Computed values

Within spin-polarised G₀W₀@r2SCAN, gamma-MnO2 (C2/m, no. 12) (start: r²SCAN) is found to have an energy of the lowest unoccupied d state above the CBM (G0W0 from r2SCAN) of 0.00 eV.
Within spin-polarised G₀W₀@r2SCAN, AgMnO2 (C2/m) (start: r²SCAN) is found to have an energy of the lowest unoccupied d state above the CBM (G0W0 from r2SCAN) of 0.00 eV.